Computed values

With DFT (r2SCAN), we obtain for an O atom (bonded to 2 In and 2 Zn; 3.19 Å from the defect) at an O vacancy holding one H (charge -1; as H on metal; the missing O was bonded to 2 In and 2 Zn; nearest metals In at 2.0 Å, Zn at 2.0 Å, In at 2.5 Å, Zn at 2.8 Å and Ga at 3.6 Å) in amorphous form of InGaZnO4 (remark: such values missed their lab check; a learned potential made the glass; it may ionize in a larger cell; metals trap two of the electrons, and in HSE06 such forms are almost never as stable as charge +1) a ¹⁷O quadrupolar coupling constant C_Q of -3.12 MHz and an electric field gradient asymmetry parameter of 0.39.

Calculations on Cu at a substitutional site in Si (silicon) (charge 0, spin 1/2, about Cs symmetry, nucleus: Si with 4 Si at 2.34 to 2.36 Å, 2.34 Å from the atom with the most spin, mean of 2 alike) with DD-PBE0 on HSE06 geometries (remark: not the lowest state that a search found; not HSE06's ground state; may be spin-contaminated; sensitive to the k-mesh) yield a Voronoi spin population of the atom of 0.034 electrons.

With DFT (r2SCAN), we obtain for amorphous TiN with one added Zn atom (relaxed from the largest voids, mean over sites) (remark: a learned potential made the glass) a Bader charge of Zn at its equilibrium site of 0.33 e, a Bader volume of Zn at rest of 13.1 Å3, an atomic magnetic moment of Zn at a local energy minimum of 0.0 μB and a relaxed NN distance around Zn of 2.00 Å.

With rev-vdW-DF2, we obtain for an ordered monolayer of the phosphonic acid C11H23O3P (R-PO(OH)2 → RPO3H* + ½ H2, R = undec-10-enyl) on unmodified copper (111) (5.21 molecules per nm², 2 per cell) (remark: this kind of calculation missed its lab check; such changes were mostly too negative) a work function change upon coating of -0.71 eV.

Calculations on an α-In2Se3-type monolayer of Ga2Se3 in its polar form (the polar form is taken with its fourfold metal below and sixfold above, doped by two symmetric gates, carriers at 300 K, atoms held fixed, steps are vacuum above minus below, each extrapolated to the plane midway between the outermost atoms) with DFT (LDA) (remark: not checked against measurements) yield a potential step at a hole density of 10×10¹³ cm⁻² of -999.6 mV, a potential step at a hole density of 3×10¹³ cm⁻² of -1148.0 mV, a potential step at a hole density of 1×10¹³ cm⁻² of -1188.5 mV, a potential step ΔV at zero doping of -1208.3 mV, a potential step at an n-type carrier density of 1×10¹³ cm⁻² of -1206.4 mV and a potential step at an n-type carrier density of 3×10¹³ cm⁻² of -1208.2 mV.

Calculations on wurtzite-structure AlN containing 12.5 at.% indium and 12.5 at.% gadolinium relative to total cations (stress-free, one quasi-random Al36In6Gd6N48 cell) with r2SCAN+rVV10 yield an average effective coordination number of N of 3.6 and a mean bond length around N of 1.937 Å.

Calculations on CF4 on 2×1-reconstructed Si0.5Ge0.5(100) with both atoms of each dimer capped by one Cl (coverage 0.82 per nm², intact) with r2SCAN+rVV10 (remark: one random arrangement of the alloy) yield an adsorbate net charge from Bader analysis of -0.01 e and a shift in the local vacuum level above the surface upon adsorption of -0.01 eV.

Calculations on a surface Si atom (bonded to 3 Si and 4 Ti, and to Al of the adsorbate; 0.4 Å below the adsorbate-free surface's top heavy atom) beside intact adsorbed AlCl3 on bare (001) surface of C54-TiSi2 (coverage 0.64 per nm²) with r2SCAN ΔSCF on r2SCAN+rVV10 geometries (remark: its lab check passed, but had no case like this; the thin slab distorts; the surface is metastable, as it has a lower form; at best metastable, as a reacted form is lower; a bond of the surface opens) yield an E_B(Si 2p3/2) (E_F = 0, calibrated to one experimental line) of 98.94 eV, a silicon 2p3/2 core-electron binding energy shift (ΔCEBE) from the same level in the substrate of -0.04 eV, a Si 2p3/2 XPS shift due to initial-state effects, measured from the substrate's own peak of -0.10 eV and a Si 2p3/2 final-state shift vs. the substrate line of 0.06 eV.